Computed values

DFT-r2SCAN predicts that orthorhombic Ag2Mg7Zn2 (Imm2, No. 44) has a (ρλ)_max (worst transport axis) of 12.9 ×10⁻¹⁶ Ω m².
DFT-r2SCAN predicts that Ca3Sc2TaN6 (C2/m) has a (ρλ)_max (worst transport axis) of 27.5 ×10⁻¹⁶ Ω m².
DFT-r2SCAN predicts that tetragonal Cu4Sc5Zn (P4/mmm, No. 123) has a (ρλ)_max (worst transport axis) of 13.4 ×10⁻¹⁶ Ω m².
DFT-r2SCAN gives orthorhombic CsF5Hg (Imma, No. 74) a (ρλ)_max (worst transport axis) of 138 ×10⁻¹⁶ Ω m² and a spin polarization of the current of -44 %.